compound  space group  theory  remark  Pugh ratio (K/G)  longitudinal sound velocity [km/s]  shear wave velocity [km/s]  average elastic wave velocity vm [km/s]  T_Debye [K]  κL,min [W/mK]
Rb4Fe2S5  P-1  r2SCAN+rVV10  -  2.23  3.19  1.69  1.89  185  0.39
ScFeRu4Ga2  P4/mmm  DFT (r2SCAN)  metallic, and in good metals electrons carry most of the heat  2.08  5.97  3.23  3.61  446  1.2
ScNi4Al3  R-3m  DFT (r2SCAN)  metallic, and in good metals electrons carry most of the heat  2.25  6.43  3.40  3.80  485  1.4
LaZnIn  P63/mmc  DFT (r2SCAN)  metallic, and in good metals electrons carry most of the heat  1.40  4.13  2.50  2.76  277  0.58
YMg3Rh8  R3m  DFT (r2SCAN)  metallic, and in good metals electrons carry most of the heat  2.53  5.50  2.80  3.14  368  0.96
Ba2Mn2O5  Pbam  r2SCAN+U  -  1.56  6.00  3.53  3.91  481  1.2
Fe2Rh5Ir  I4/mmm  DFT (r2SCAN)  metallic, and in good metals electrons carry most of the heat  1.95  5.85  3.23  3.60  450  1.2
RhIn5  Pmma  DFT (r2SCAN)  metallic, and in good metals electrons carry most of the heat  2.84  3.48  1.71  1.92  202  0.48
MgZn2Se3  Cc  DFT (r2SCAN)  -  2.42  4.50  2.32  2.60  269  0.61
Cu3Ni3S8  R-3m  DFT (r2SCAN)  metallic, and in good metals electrons carry most of the heat  3.05  5.72  2.73  3.07  365  0.99
AgZnIn4  P4/mmm  DFT (r2SCAN)  metallic, and in good metals electrons carry most of the heat  2.91  3.23  1.57  1.76  183  0.43
Pd5Ge  C2/m  DFT (r2SCAN)  metallic, and in good metals electrons carry most of the heat  3.66  4.56  2.04  2.30  278  0.79
ZrCuGeP  P4/nmm  DFT (r2SCAN)  metallic, and in good metals electrons carry most of the heat  1.54  6.14  3.62  4.01  477  1.2
La4AgTe2Se  P2/m  r2SCAN+rVV10  metallic, and in good metals electrons carry most of the heat  2.42  3.76  1.94  2.17  205  0.43
Ba2Ni2Rh  R-3m  r2SCAN+rVV10  metallic, and in good metals electrons carry most of the heat  2.94  2.94  1.42  1.60  156  0.35
AgNiCoF6  C2/c  r2SCAN+U  -  3.18  4.07  1.92  2.16  271  0.79